The (001) face of Pa5Sc3 (P4/mmm) was studied in r²SCAN, where its E_surf equals 1.25 J/m².

Within r²SCAN, the (02-21) face of TiNb2O6 (P321) is found to have an E_surf of 1.11 J/m².

The (211) face of In3AsS2 (Pmma) was studied in r²SCAN, where its E_surf equals 0.48 J/m².

The (120) surface of CaNbO3 (Pnma) was studied in GGA-PBEsol, where its E_surf equals 1.30 J/m².

Within r²SCAN, the (112) face of Ni5Cu6 (C2/m) is found to have an E_surf of 1.84 J/m².

Within r²SCAN, the (010) surface of NiFeV4O12 (C2) is found to have an E_surf of 0.59 J/m².

The (114) face of MgBeSn2P4 (I-4) was studied in r²SCAN (remark: may be polar), where its E_surf equals 0.91 J/m².

Within r²SCAN, the (111) face of Ca16FeSi7O32 (P1) is found to have an E_surf of 0.93 J/m².

Within r2SCAN+rVV10, the (20-1) face of Li6Ba2Mg (C2/m) is found to have an E_surf of 0.48 J/m².

The (112) face of YIrAl (Pnma) was studied in r²SCAN, where its E_surf equals 1.49 J/m².

Within r²SCAN, the (211) face of cubic perovskite caesium magnesium fluoride (remark: may be polar) is found to have an E_surf of 1.27 J/m².

The (011) surface of CsLuZnSe3 (Cmcm) was studied in r2SCAN+rVV10, where its E_surf equals 0.51 J/m².

Within r2SCAN+rVV10, the (310) face of CaLa2Bi2 (P4/mbm) is found to have an E_surf of 0.94 J/m².

The (11-21) face of LuAgGe (P-62m) was studied in r²SCAN, where its E_surf equals 1.25 J/m².

The (010) face of Ag2P3 (C2/m) was studied in r²SCAN, where its E_surf equals 0.66 J/m².

The (100) face of BiInS (C2/m) was studied in r2SCAN+rVV10, where its E_surf equals 0.18 J/m².

Within r²SCAN, the (20-1) surface of Zr3NiGa3 (C2/m) (no spin) is found to have an E_surf of 1.46 J/m².

Within r²SCAN, the (100) surface of Ti4Ni4Si7 (I4/mmm) (no spin) is found to have an E_surf of 1.98 J/m².

Within r2SCAN+rVV10, the (01-12) face of W(N3)6 (tungsten hexaazide) (P-3) (remark: perhaps lowered by a distortion) is found to have an E_surf of 0.13 J/m².

Within r²SCAN, the (131) face of V20BeSi4C7 (Cmm2) is found to have an E_surf of 3.23 J/m².

The (21-31) surface of Hf3Cu4Ge2 (P-62m) was studied in r²SCAN, where its E_surf equals 2.02 J/m².

Within r²SCAN, the (21-31) face of TmZr5 (P-62m) is found to have an E_surf of 1.72 J/m².

Within r²SCAN, the (001) face of SrAu2In2 (Pnma) is found to have an E_surf of 0.77 J/m².

Within r²SCAN, the (01-12) face of delafossite YCuO2 (R-3m) is found to have an E_surf of 0.81 J/m².